Crystal	Space group	Theory	ΔHf [eV atom⁻¹]
Cs2BaMn4P4	I4/mmm, #139	r²SCAN+rVV10	-0.85